With r²SCAN, we obtain for orthorhombic Si₂CN₄ (Aea2, orthorhombic) (-1% equibiaxial strain in (001)) an E(ε) − E(0) of 3.288 meV per atom and an average in-plane normal stress (+ tensile, − compressive) of -3.843 GPa.

With r²SCAN, we obtain for cubic VRuIrGa (F4̄3m, cubic) (under 4.5 GPa) (remark: without LO-TO splitting) a top zone-centre optical mode of 247 cm-1.

Calculations on tetragonal SrAl₂Po₄ (I422, tetragonal) with rev-vdW-DF2 yield a CBM effective mass of 0.23 m0.

With GGA-PBEsol, we obtain for orthorhombic TiRuGa (Imma, orthorhombic) (remark: without LO-TO splitting) a top zone-centre optical mode of 395 cm-1.

Calculations on tetragonal Ga₂GeSe (I4̄2d, tetragonal) with PBEsol+D3 yield a CBM effective mass of 0.03 m0.

With HSE06, we obtain for trigonal AlWCN (P3m1, trigonal) a computed energy band gap of 0.00 eV.

Calculations on monoclinic Ag₂ZnSiSSe₃ (Cm, monoclinic) (-2.4% (100) biaxial strain, out-of-plane dimension fixed) with rev-vdW-DF2 yield a computed E_g^dir of 0.683 eV.

With HSE06, we obtain for cubic HfZrCu₄ (F4̄3m, cubic) a computed energy band gap of 0.00 eV.